β-gallium oxide [C2/m, no. 12], Zn at an interstitial site, q = +2, defect density 1×10²⁰ cm⁻³, without phonon-carrier scattering, orientational average | HSE06 (partly with r2SCAN force constants) + T-matrix and Boltzmann transport (remark: the same calculation in r2SCAN missed its lab check on dopants that give free carriers; the defect's scattering is probably a little low) | phonon thermal conductivity at 200 K 17.2 W m-1 K-1 | phonon thermal conductivity at 400 K 9.15 W m-1 K-1 | phonon thermal conductivity at 600 K 6.43 W m-1 K-1
cubic zinc selenide, Sn on the Se site, charge state 0, 2 unpaired spins, defect concentration 1e20 cm⁻³ | r2SCAN + T-matrix and Boltzmann transport (remark: this method missed its lab check; leaves out scattering by the defect's spin or reorientation; rough, as its electronic state depends on the k-points; rough, as a distortion around the defect is nearly unstable) | phonon thermal conductivity at 200 K 10.3 W m-1 K-1 | phonon thermal conductivity at 400 K 6.46 W m-1 K-1 | phonon thermal conductivity at 600 K 4.62 W m-1 K-1
ZnTe (zinc telluride) [F-43m, no. 216], Ga on the Zn site, charge state +1, free-carrier scattering neglected, defect concentration 1 × 10²⁰ cm⁻³ | r2SCAN + T-matrix and Boltzmann transport (remark: this method missed its lab check on dopants that give free carriers; the defect's scattering is probably a little low) | phonon thermal conductivity at 200 K 26.9 W m-1 K-1 | phonon thermal conductivity at 400 K 12.2 W m-1 K-1 | phonon thermal conductivity at 600 K 7.43 W m-1 K-1
wurtzite ZnO [P63mc], Mn on Zn's site, charge +1, 4 unpaired electrons, no free-carrier scattering, 1e20 defects/cm³, averaged over directions | r2SCAN + T-matrix and Boltzmann transport (remark: this method missed its lab check on dopants that give free carriers; the defect's scattering is probably a little low; leaves out scattering by the defect's spin or reorientation) | phonon thermal conductivity at 200 K 54.8 W m-1 K-1 | phonon thermal conductivity at 400 K 26.9 W m-1 K-1 | phonon thermal conductivity at 600 K 17.2 W m-1 K-1
zinc-blende AlAs [F-43m], Ni on Al's site, neutral, 3 unpaired electrons, 1e20 defects/cm³ | PBEsol (partly with r2SCAN force constants) + T-matrix and Boltzmann transport (remark: the same calculation in r2SCAN missed its lab check; leaves out scattering by the defect's spin or reorientation) | phonon thermal conductivity at 200 K 68.5 W m-1 K-1 | phonon thermal conductivity at 400 K 35.2 W m-1 K-1 | phonon thermal conductivity at 600 K 23.0 W m-1 K-1
wurtzite gallium nitride [P63mc, no. 186], Fe at an interstitial site, q = +1, S = 3/2, n_def = 1×10²⁰ cm⁻³, without phonon–carrier scattering, orientational average | r2SCAN + T-matrix and Boltzmann transport (remark: this method missed its lab check on dopants that give free carriers; the defect's scattering is probably a little low; leaves out scattering by the defect's spin or reorientation) | phonon thermal conductivity at 200 K 148 W m-1 K-1 | phonon thermal conductivity at 400 K 82.0 W m-1 K-1 | phonon thermal conductivity at 600 K 60.0 W m-1 K-1
rock-salt magnesium oxide, Re on the Mg site, charge state -1, free-carrier scattering neglected, defect concentration 1 × 10²⁰ cm⁻³ | PBEsol (partly with r2SCAN force constants) + T-matrix and Boltzmann transport (remark: the same calculation in r2SCAN missed its lab check on dopants that give free carriers; the defect's scattering is probably a little low) | phonon thermal conductivity at 200 K 42.3 W m-1 K-1 | phonon thermal conductivity at 400 K 26.0 W m-1 K-1 | phonon thermal conductivity at 600 K 18.1 W m-1 K-1
ZnInGaO4 [R3m], Sr on In's site, ordered model, charge -1, no free-carrier scattering, 1e20 defects/cm³, averaged over directions | PBEsol (partly with r2SCAN force constants) + T-matrix and Boltzmann transport (remark: the same calculation in r2SCAN missed its lab check on dopants that give free carriers; the defect's scattering is probably a little low; the real, disordered material conducts heat much less well) | phonon thermal conductivity at 200 K 35.9 W m-1 K-1 | phonon thermal conductivity at 400 K 15.1 W m-1 K-1 | phonon thermal conductivity at 600 K 9.65 W m-1 K-1
BN [F-43m], Co on B's site, neutral, 2 unpaired electrons, 1e20 defects/cm³ | r2SCAN + T-matrix and Boltzmann transport (remark: this method missed its lab check; leaves out scattering by the defect's spin or reorientation; rough, as its electronic state depends on the k-points; the force constants are rough) | phonon thermal conductivity at 200 K 433 W m-1 K-1 | phonon thermal conductivity at 400 K 257 W m-1 K-1 | phonon thermal conductivity at 600 K 225 W m-1 K-1
wurtzite aluminum nitride, Au on the Al site, charge q = 0, 2S = 2, n_def = 1×10²⁰ cm⁻³, direction-averaged | PBEsol (partly with r2SCAN force constants) + T-matrix and Boltzmann transport (remark: the same calculation in r2SCAN missed its lab check; leaves out scattering by the defect's spin or reorientation; rough, as its electronic state depends on the k-points; sensitive to a small gap between the defect's levels) | phonon thermal conductivity at 200 K 89.2 W m-1 K-1 | phonon thermal conductivity at 400 K 69.9 W m-1 K-1 | phonon thermal conductivity at 600 K 54.9 W m-1 K-1
bixbyite indium oxide, Ni at an interstitial site, charge state +4, free-carrier scattering neglected, defect concentration 1 × 10²⁰ cm⁻³ | r2SCAN + T-matrix and Boltzmann transport (remark: this method missed its lab check on dopants that give free carriers; the defect's scattering is probably a little low) | phonon thermal conductivity at 200 K 10.8 W m-1 K-1 | phonon thermal conductivity at 400 K 6.34 W m-1 K-1 | phonon thermal conductivity at 600 K 4.74 W m-1 K-1
cubic boron arsenide, S on the As site, uncharged, spin moment 1 μB per defect, 1e20 defects per cm³ | HSE06 (partly with r2SCAN force constants) + T-matrix and Boltzmann transport (remark: the same calculation in r2SCAN missed its lab check; leaves out scattering by the defect's spin or reorientation; from a small supercell, whose images affect the defect strongly; the force constants are rough) | phonon thermal conductivity at 200 K 233 W m-1 K-1 | phonon thermal conductivity at 400 K 147 W m-1 K-1 | phonon thermal conductivity at 600 K 118 W m-1 K-1
wurtzite beryllium oxide [P63mc, no. 186], Ga on the Be site, q = -1, defect density 1×10²⁰ cm⁻³, without phonon-carrier scattering, orientational average | HSE06 (partly with r2SCAN force constants) + T-matrix and Boltzmann transport (remark: the same calculation in r2SCAN missed its lab check on dopants that give free carriers; the defect's scattering is probably a little low) | phonon thermal conductivity at 200 K 134 W m-1 K-1 | phonon thermal conductivity at 400 K 102 W m-1 K-1 | phonon thermal conductivity at 600 K 81.0 W m-1 K-1
β-silicon nitride, As on the Si site, q = -3, As relaxed off-site to a vacancy–interstitial-like geometry, no electron–phonon scattering, defect density 1e20 cm⁻³, isotropic average | r2SCAN + T-matrix and Boltzmann transport (remark: this method missed its lab check on dopants that give free carriers; the defect's scattering is probably a little low; this method makes the pure crystal's conductivity far too high) | phonon thermal conductivity at 200 K 88.5 W m-1 K-1 | phonon thermal conductivity at 400 K 50.7 W m-1 K-1 | phonon thermal conductivity at 600 K 38.3 W m-1 K-1